First-principles data

We ran HSE on tetragonal LiAgAl₂S₄ (I4̄) and found that its wavenumber of the lowest-lying optical phonon at the Brillouin zone centre (negative if imaginary) is 70.19 cm⁻¹.